First-principles data

| crystal | system | method | remark | result |
|---|---|---|---|---|
| CHOH on Al-terminated Ni2Al3(10-11) | - | rev-vdW-DF2 | - | net Bader charge on the adsorbate -1.51 e; work function change on adsorption (one adsorbate per 1.21 nm²) -0.13 eV; highest harmonic wavenumber of the adsorbate 3538 cm-1 |
| pyridine adsorbed on fluorinated monoclinic ZrO2(001), with 7.5 bridging F per nm² | undissociated, 0.93 molecules/nm² | r2SCAN+rVV10 | - | net Bader charge on the adsorbate 0.11 e; vacuum level shift on adsorption -1.19 eV |
| Cl* on Si-terminated NiSi2(111) with CH3* preadsorbed at a coverage of 3.5 nm⁻² | surface cell area 1.15 nm² | rev-vdW-DF2 | - | net Bader charge on the adsorbate -0.73 e; work function change on adsorption 0.24 eV; highest harmonic wavenumber of the adsorbate 287 cm-1 |
| ZrCp2 adsorbed on Al-terminated D023-ZrAl3(110) | - | rev-vdW-DF2 | - | net Bader charge on the adsorbate -0.05 e; work function change on adsorption (one adsorbate per 2.45 nm²) -0.27 eV; highest harmonic wavenumber of the adsorbate 3152 cm-1 |
| SiHCl3 adsorbed on Ni/Si-terminated NiSi(111) precovered with 1.3 iPr-amd per nm² | 1.54 nm² cell, iPr-amd: N,N'-diisopropylacetamidinate | rev-vdW-DF2 | - | net Bader charge on the adsorbate -0.06 e; work function change on adsorption 0.23 eV; highest harmonic wavenumber of the adsorbate 2218 cm-1 |
| Rh(100) with adsorbed CF2C(O)CC(CF3)O | - | rev-vdW-DF2 | - | net Bader charge on the adsorbate -1.17 e; work function change on adsorption (one adsorbate per 1.82 nm²) 0.33 eV; highest harmonic wavenumber of the adsorbate 1313 cm-1 |
| Ta(NtBu)(NEt2)3 adsorbed on bare TiN(111), ending in Ti | undissociated, 0.68 molecules/nm² | r2SCAN+rVV10 | the slab's magnetism is unchecked; the slab's magnetism is probably much exaggerated; at best metastable, as a reacted form is lower in r2SCAN+rVV10 | net Bader charge on the adsorbate -2.37 e; work function change on adsorption -1.88 eV; magnitude of the adsorbate's Hirshfeld spin moment 0.98 μB |
| trisilylamine adsorbed on hydroxylated wurtzite ZnO(0001), with 5.6 bridging OH per nm² | undissociated, 0.92 molecules/nm² | r2SCAN+rVV10 | the slab has an unscreened polarization field; at best metastable, as a reacted form is lower in r2SCAN+rVV10; a bond of the surface opens | net Bader charge on the adsorbate 0.36 e; vacuum level shift on adsorption 1.40 eV |
| Ru(C6H6)(chd) adsorbed on Ru(0001) precovered with 7.5 CO per nm² | 1.59 nm² cell, chd: 1,3-cyclohexadiene | rev-vdW-DF2 | - | net Bader charge on the adsorbate 0.35 e; work function change on adsorption -1.23 eV; highest harmonic wavenumber of the adsorbate 3132 cm-1 |
| SiH3SiHSiH3 adsorbed on Ru/Si-terminated CsCl-type RuSi(110) precovered with 12.3 O per nm² | 0.97 nm² cell | rev-vdW-DF2 | the surface itself rearranges; the layer rearranges into a lower form than its reference; the search may have missed a lower arrangement of the layer; may include a further rebuilding of the surface | net Bader charge on the adsorbate 0.20 e; work function change on adsorption -0.31 eV; highest harmonic wavenumber of the adsorbate 2188 cm-1 |
| Ti(N(CH3)2)2Cl2 adsorbed on Al-terminated γ-TiAl(110) precovered with 7.3 CH3 per nm² | surface cell area 1.37 nm² | rev-vdW-DF2 | the surface itself rearranges; the layer rearranges into a lower form than its reference; an adsorbed state may be short-lived | net Bader charge on the adsorbate -0.02 e; work function change on adsorption 0.30 eV; highest harmonic wavenumber of the adsorbate 3026 cm-1 |
| F-precovered Ir(111) (7.8 F per nm²) with adsorbed CF2C(O)O | surface cell area 1.03 nm² | rev-vdW-DF2 | - | net Bader charge on the adsorbate -0.57 e; work function change on adsorption -0.09 eV; highest harmonic wavenumber of the adsorbate 1322 cm-1 |
| CHCHCCCH adsorbed on Co/Si-terminated CoSi2(110) | - | rev-vdW-DF2 | the surface itself rearranges | net Bader charge on the adsorbate -2.75 e; work function change on adsorption (one adsorbate per 1.21 nm²) -0.37 eV; highest harmonic wavenumber of the adsorbate 3034 cm-1 |
| Me3SiCl/Au(111) (clean surface) | undissociated, 0.86 molecules/nm² | r2SCAN+rVV10 | the real surface's reconstruction is left out | net Bader charge on the adsorbate 0.02 e; work function change on adsorption -0.73 eV |
| CH3C(C)NC(ads) on (Al,Co)-terminated CoAl(110) with AlCl(ads) already present at 3.3 nm⁻² | surface cell area 0.91 nm² | rev-vdW-DF2 | - | net Bader charge on the adsorbate -1.61 e; work function change on adsorption -0.33 eV; highest harmonic wavenumber of the adsorbate 3034 cm-1 |
| XeF2 adsorbed on fluorinated bixbyite In2O3(111), with 3.4 bridging F per nm² | coverage 0.56 per nm², intact | r2SCAN+rVV10 | at best metastable, as a reacted form is lower in r2SCAN+rVV10 | net Bader charge on the adsorbate 0.02 e; vacuum level shift on adsorption -0.28 eV |
| atomic H adsorbed on Si-terminated tetragonal WSi2(112) precovered with 6.4 I per nm² | 1.24 nm² cell | rev-vdW-DF2 | the surface itself rearranges | net Bader charge on the adsorbate -0.28 e; work function change on adsorption -0.01 eV; highest harmonic wavenumber of the adsorbate 1783 cm-1 |
| MoO(OH)Cl2 adsorbed on Mo/Si-terminated tetragonal MoSi2(110) | - | rev-vdW-DF2 | - | net Bader charge on the adsorbate -1.32 e; work function change on adsorption (one adsorbate per 1.25 nm²) 0.25 eV; highest harmonic wavenumber of the adsorbate 3669 cm-1 |
| adsorbed SiH2Br on the silicon-terminated (210) surface of HfSi (indexed with b < c < a) | - | rev-vdW-DF2 | - | net Bader charge on the adsorbate -0.72 e; work function change on adsorption (one adsorbate per 1.07 nm²) 0.25 eV; highest harmonic wavenumber of the adsorbate 2082 cm-1 |
| Mo((CH3)3CN)2(N(CH3)2)2 adsorbed on Mo(321) precovered with 1.8 (CH3)3CN per nm² | surface cell area 1.67 nm² | rev-vdW-DF2 | it may split as it lands | net Bader charge on the adsorbate -0.74 e; work function change on adsorption -0.55 eV; highest harmonic wavenumber of the adsorbate 3057 cm-1 |
| Hf(HCl)CpNCl2 adsorbed on Hf/N-terminated HfN(100) | - | rev-vdW-DF2 | an adsorbate's ring lies on the surface, and has nearly left its metal; some starts fell apart, so it may be short-lived | net Bader charge on the adsorbate -1.92 e; work function change on adsorption (one adsorbate per 1.54 nm²) 0.43 eV; highest harmonic wavenumber of the adsorbate 3100 cm-1 |
| Al(CH3)2Cl adsorbed on Al-terminated RuAl(100) precovered with 13.0 F per nm² | 1.07 nm² cell | rev-vdW-DF2 | the surface itself rearranges; the layer rearranges into a higher form than its reference, and a lower one may exist; an adsorbed state may be short-lived | net Bader charge on the adsorbate 0.08 e; work function change on adsorption -1.11 eV; highest harmonic wavenumber of the adsorbate 3041 cm-1 |
| otherwise bare GaSb(110) slab with adsorbed ethanethiol | undissociated, 0.63 molecules/nm² | r2SCAN+rVV10 | - | net Bader charge on the adsorbate 0.08 e; vacuum level shift on adsorption -0.46 eV |
| MoO adsorbed on Si-terminated Mo3Si(110) precovered with 11.8 O per nm² | surface cell area 1.35 nm² | rev-vdW-DF2 | the surface itself rearranges; the layer rearranges into a higher form than its reference, and a lower one may exist; the layer has a lower arrangement that the search missed | net Bader charge on the adsorbate -0.67 e; work function change on adsorption -0.22 eV; highest harmonic wavenumber of the adsorbate 673 cm-1 |
| CF2C(O)CHC(CF)O adsorbed on θ-CuAl2(101) (Al/Cu-terminated) | - | rev-vdW-DF2 | - | net Bader charge on the adsorbate -2.74 e; work function change on adsorption (one adsorbate per 1.88 nm²) 0.11 eV; highest harmonic wavenumber of the adsorbate 3105 cm-1 |
| Si(OEt)4 adsorbed on fluorinated β-Ga2O3(010), with 2.9 terminal F and 8.7 bridging F per nm² | undissociated, 0.73 molecules/nm² | r2SCAN+rVV10 | the surface is metastable, as it has a lower form | net Bader charge on the adsorbate 0.27 e; vacuum level shift on adsorption -1.29 eV |
| MoCl5 adsorbed on hydroxylated hexagonal La2O3(0001), with 10.0 OH per nm² | coverage 0.83 per nm², intact | r2SCAN+rVV10 | one of several forms of this termination; the surface is metastable, as it has a lower form; a bond of the surface opens | net Bader charge on the adsorbate -0.67 e; vacuum level shift on adsorption 2.24 eV; magnitude of the adsorbate's Hirshfeld spin moment 1.04 μB |
| CF4 on unpassivated In0.5Ga0.5As(110) | undissociated, 0.69 molecules/nm² | r2SCAN+rVV10 | the alloy is an ordered stand-in | net Bader charge on the adsorbate -0.04 e; vacuum level shift on adsorption -0.11 eV |
| CH2CHCH2 on nickel-terminated δ-Ni2Si(100) (axes b < a < c) with a pre-existing SiCl coverage of 5.7 per nm² | surface cell area 1.05 nm² | rev-vdW-DF2 | the layer rearranges into a higher form than its reference, and a lower one may exist | net Bader charge on the adsorbate -0.08 e; work function change on adsorption -0.06 eV; highest harmonic wavenumber of the adsorbate 3146 cm-1 |
| Si2Cl6/NbSi2(10-12) (Si-terminated, Si precoverage 13.7 nm⁻²) | surface cell area 1.53 nm² | rev-vdW-DF2 | the layer has a lower arrangement that the search missed | net Bader charge on the adsorbate -0.07 e; work function change on adsorption -0.09 eV; highest harmonic wavenumber of the adsorbate 587 cm-1 |
| TaI2/Al3Ta(110) (Al-terminated, Al precoverage 17.2 nm⁻²) | surface cell area 1.4 nm² | rev-vdW-DF2 | the surface itself rearranges; an adsorbed state may be short-lived | net Bader charge on the adsorbate -1.35 e; work function change on adsorption 0.39 eV; highest harmonic wavenumber of the adsorbate 190 cm-1 |
| Ti(CH3)2Cp adsorbed on Si/Ti-terminated Ti5Si3(0001) | - | rev-vdW-DF2 | the program warned about an electronic state | net Bader charge on the adsorbate -0.97 e; work function change on adsorption (one adsorbate per 1.44 nm²) -0.60 eV; highest harmonic wavenumber of the adsorbate 3104 cm-1 |